Calculated properties

Crystal  Symmetry  System  Functional  Result
wurtzite SiGe  P63mc  +4.5% biaxial strain in the (0001) plane, other dimensions held  r²SCAN  strain energy 54.35 meV atom⁻¹; mean biaxial stress (tension positive) 8.091 GPa
hexagonal-diamond Ge  -  -2.4% biaxial (10-10) strain at constant perpendicular cell length  GFN1-xTB (tight binding)  strain energy 15.32 meV atom⁻¹; mean biaxial stress (tension positive) -4.410 GPa
cubic LiCuTi₄S₈  F-43m, #216  -1% [111] uniaxial strain  PET-OMAD-S (machine-learned potential)  strain energy 0.489 meV atom⁻¹; axial stress under uniaxial loading (tensile positive) -0.872 GPa
rhombohedral Al₂NP  R3m, #160  (0001) biaxial strain, ε = +1.5%  LDA  strain energy 4.290 meV atom⁻¹; mean biaxial stress (tension positive) 3.079 GPa
orthorhombic Ba₂TiSnO₆  Pmm2, #25  (010) biaxial strain, ε = +1%  PBEsol  strain energy 1.991 meV atom⁻¹; mean biaxial stress (tension positive) 2.558 GPa
stannite Ag₂ZnSnS₄  -  (100) biaxial strain, ε = +1.6%  PBEsol  strain energy 1.808 meV atom⁻¹; mean biaxial stress (tension positive) 0.828 GPa
Zr3N2O3  Cmcm  +0.5% uniaxial strain along [001]  PBEsol  strain energy 0.256 meV atom⁻¹; axial stress under uniaxial loading (tensile positive) 1.249 GPa
monoclinic Cd₂Zn₈S₈TeSe  Pm, #6  uniaxial strain ∥ [100]: +1.5%, transverse dimensions constant  Stillinger-Weber (force field)  strain energy 2.105 meV atom⁻¹; axial stress under uniaxial loading (tensile positive) 2.036 GPa
4H-SnS₂  -  (0001) biaxial strain, ε = -1.6%  PBE+D3  strain energy 5.519 meV atom⁻¹; mean biaxial stress (tension positive) -2.433 GPa
Hf₂TiSe₆  -  freestanding sheet, uniaxial ΔL/L0 = -2% along the in-plane direction orthogonal to a shortest lattice vector  PET-OMat-S (machine-learned potential)  strain energy 3.076 meV atom⁻¹; 2D uniaxial stress σ (positive in tension) -1.274 N/m
MnTiCl6  -  sheet, -1.2% biaxial strain in its plane  CHGNet 0.3.0 (machine-learned potential)  strain energy 1.119 meV atom⁻¹; mean in-plane 2D stress (positive = tensile) -0.321 N/m
B4 MgO  -  +0.8% [0001] uniaxial strain  PBE  strain energy 0.158 meV atom⁻¹; axial stress under uniaxial loading (tensile positive) 0.471 GPa